{"compound": "the reaction MoCl2* → MoCl* + Cl* on Si-terminated Mo5Si3(110)", "method": "rev-vdW-DF2", "remark": "the barrier may be too low, as DFT didn't follow the whole path", "breaking Mo-Cl bond distance at the TS [Å]": 3.25, "magnitude of the TS imaginary frequency with the slab atoms held fixed [1/cm]": 108, "net atomic Bader charges summed over the adsorbate in the transition state [e]": -0.52, "zero-point energy contribution to the forward activation barrier [eV]": -0.02}
{"compound": "MoCl4–Cl bond-breaking step MoCl5* → MoCl4* + Cl* on Si-terminated Mo3Si(110) with 3.0 N(CH3)2 nm⁻² preadsorbed", "system": "surface cell area 1.35 nm²", "method": "rev-vdW-DF2", "remark": "the layer rearranges into a higher form than its reference, and a lower one may exist", "breaking Mo-Cl bond distance at the TS [Å]": 3.15, "magnitude of the TS imaginary frequency with the slab atoms held fixed [1/cm]": 69, "net atomic Bader charges summed over the adsorbate in the transition state [e]": -1.58, "zero-point energy contribution to the forward activation barrier [eV]": -0.01}
{"compound": "step MoCl4* + Si* -> MoCl3* + SiCl* over Mo/Si-terminated tetragonal-phase MoSi2(110)", "method": "rev-vdW-DF2", "breaking Mo-Cl bond distance at the TS [Å]": 3.58, "Cl-Si separation at the saddle point for the nascent bond [Å]": 2.50, "magnitude of the TS imaginary frequency with the slab atoms held fixed [1/cm]": 90, "net atomic Bader charges summed over the adsorbate in the transition state [e]": -1.08, "zero-point energy contribution to the forward activation barrier [eV]": -0.03}
{"compound": "the reaction MoCp2Cl2* → MoCp2Cl* + Cl* on Mo(110) precovered with 5.7 CH3 per nm²", "system": "1.75 nm² cell", "method": "rev-vdW-DF2", "breaking Mo-Cl bond distance at the TS [Å]": 3.57, "magnitude of the TS imaginary frequency with the slab atoms held fixed [1/cm]": 38, "net atomic Bader charges summed over the adsorbate in the transition state [e]": -1.66, "zero-point energy contribution to the forward activation barrier [eV]": 0.00}